a 6-atom Sb cluster on α-cristobalite SiO2(101) with 2.4 OSiMe3 and 2.4 OH per nm², lowest form found, unreacted with the surface; rev-vdW-DF2 (remark: the same calculation in r2SCAN+rVV10 missed its lab check; may include a change of the surface itself); average binding energy per atom of the supported cluster, free-atom reference (positive = bound): 2.47 eV; ΔE of fission into supported clusters of size 4 and 2: 1.14 eV; ΔE of fission into supported clusters of size 3 and 3: 2.64 eV
adsorbed tin cluster of 2 atoms on single-layer MoSe2, lowest-energy structure found, unreacted with the surface; PBEsol (remark: the same calculation in r2SCAN+rVV10 missed its lab check; the program warned about an electronic state); average binding energy per atom of the supported cluster, free-atom reference (positive = bound): 2.08 eV